optB88-vdW gives monoclinic Cd2PbSe4Zn (Pm) a volume of 30.4 Å³ per atom. GGA-PBEsol gives SrAu2SnSe4 (I222) (at 4 GPa) a volume of 24.3 Å³ per atom.